Au hopping between interstitial positions in MoSi2 in No. 139 was studied in DFT-r2SCAN, where its magnetic moment of Au (at the transition state) equals 0.0 μB, its relaxation volume (at the transition state) equals 28.3 Å³, its shortest Au-Si distance (at the transition state) equals 2.21 Å and its shortest Au-Mo distance (at the transition state) equals 2.60 Å.
Within DFT-PBEsol, the solute Au on the (111) surface of Ni in Fm-3m (unreconstructed, with the A step (close-packed, with a square microfacet), on the vicinal (557) surface with terraces 12.0 Å wide, one Au per 7.3 Å of step, with Au as an adatom on the terrace, in an fcc hollow) is found to have a magnetic moment of Au of 0.1 μB.